Computed values

According to r²SCAN, an O_i center in zinc-blende gallium monoarsenide (space group F-43m) (charge-neutral) (remark: rough, as an atom is too loosely held to be harmonic; its structure depends on the supercell's size) has a spring constant for stretching between oxygen and the closest arsenic atom of 22.4 eV/Å², a spring constant for stretching between oxygen and the closest gallium atom of 16.5 eV/Å², a bond-stretching force constant between oxygen and its 2nd closest gallium atom of 0.5 eV/Å², a bond-stretching force constant between oxygen and its 2nd closest arsenic atom of 1.7 eV/Å² and an O–Ga stretching force constant for the 3rd nearest Ga atom of 0.4 eV/Å².